Computed values

Task: estimate the r²SCAN result for Er2O2(SO4) (#121) (remark: 4f moments left out).
Answer: net magnetic moment 0.00 μB/atom

Task: estimate the r2SCAN+rVV10 result for BaMgHgAs2 (#119).
Answer: net magnetic moment 0.00 μB/atom

Task: estimate the GGA-PBE result for Ti3C (#164).
Answer: net magnetic moment 0.00 μB/atom

Task: estimate the r2SCAN+D4 result for gallium oxychloride (#29).
Answer: net magnetic moment 0.00 μB/atom

Q: What does r²SCAN give for ZrVNiB6 (#51)?
A: The net magnetic moment is 0.00 μB/atom.

Q: What does r2SCAN+U+rVV10 give for LiMnRuBr6 (R3)?
A: The net magnetic moment is 0.44 μB/atom.

Q: What does r²SCAN give for ZrMnFeIr5 (#123)?
A: The net magnetic moment is 0.00 μB/atom.

Q: What does r2SCAN+U give for RbAgNi2F6 (#123)?
A: The net magnetic moment is 0.00 μB/atom.

Q: What does r²SCAN give for Na2Rh3PtB4 (#21)?
A: The net magnetic moment is 0.00 μB/atom.

Task: estimate the r²SCAN result for Na2Fe2F13 (#2).
Answer: net magnetic moment 0.00 μB/atom

Task: estimate the GGA-PBE result for KCuCrSe3 (#63).
Answer: net magnetic moment 0.40 μB/atom

Q: What does GGA-PBEsol give for yttrium niobate (#13)?
A: The net magnetic moment is 0.00 μB/atom.

Q: What does r²SCAN give for Pd2Pb15 (#87)?
A: The net magnetic moment is 0.00 μB/atom.

Q: What does HSE06+D3 give for NbOI2 (C2)?
A: The net magnetic moment is 0.00 μB/atom.

Task: estimate the r²SCAN result for VCrRh6 (#59).
Answer: net magnetic moment 0.00 μB/atom

Task: estimate the r²SCAN result for Y4ScNi2Bi (#140).
Answer: net magnetic moment 0.00 μB/atom

Task: estimate the HSE result for ordered LuGa0.5Al0.5O3 (#14).
Answer: net magnetic moment 0.00 μB/atom

Q: What does r²SCAN give for Li3Sc3Pt2Sn3 (#156)?
A: The net magnetic moment is 0.00 μB/atom.

Q: What does HSE give for CaMg2Cu3As3 (#129)?
A: The net magnetic moment is 0.00 μB/atom.

Task: estimate the r2SCAN+rVV10 result for Rb2PdP2 (#63).
Answer: net magnetic moment 0.00 μB/atom

Q: What does HSEsol give for CaCd2AsP (#10)?
A: The net magnetic moment is 0.00 μB/atom.

Q: What does r2SCAN+U give for LiMnVCl6 (#34)?
A: The net magnetic moment is 0.00 μB/atom.

Task: estimate the r²SCAN result for ThVO4F (#62).
Answer: net magnetic moment 0.00 μB/atom

Q: What does r2SCAN+rVV10 give for Ba2Ca2P2O (I4/mmm)?
A: The net magnetic moment is 0.00 μB/atom.

Task: estimate the optB86b-vdW result for ZrGeTe (#129).
Answer: net magnetic moment 0.00 μB/atom

Q: What does r²SCAN give for Zn4GaAsS4 (#82)?
A: The net magnetic moment is 0.00 μB/atom.

Q: What does GGA-PBEsol give for NaMo2O4 (#11)?
A: The net magnetic moment is 0.00 μB/atom.

Q: What does r²SCAN give for CaMg2InN3 (#156)?
A: The net magnetic moment is 0.00 μB/atom.

Task: estimate the r2SCAN+rVV10 result for orthorhombic lithium indium diselenide.
Answer: net magnetic moment 0.00 μB/atom

Q: What does r2SCAN+U give for CrWF6 (#146)?
A: The net magnetic moment is 0.00 μB/atom.

Q: What does r²SCAN give for Cs3LaBr6 (#14)?
A: The net magnetic moment is 0.00 μB/atom.

Q: What does r²SCAN give for Li2LuTl (#225)?
A: The net magnetic moment is 0.00 μB/atom.